Calculated properties

We ran r2SCAN on a free-standing 1.07 nm thick (0001) film of Ru (ruthenium) in P63/mmc (5 atomic layers, with 7.9 F atoms/nm² adsorbed in an ordered layer on the top face) and found that its z(F) − z(highest film atom) is 1.64 Å and its minimum distance between adsorbed F and its nearest Ru neighbor is 2.12 Å. We ran r2SCAN on a free-standing 0.72 nm thick (100) film of Cu (copper) in Fm-3m (4 atomic layers, with 7.8 F atoms/nm² adsorbed in an ordered layer on the top face) and found that its z(F) − z(highest film atom) is 1.41 Å and its minimum distance between adsorbed F and its nearest Cu neighbor is 1.93 Å.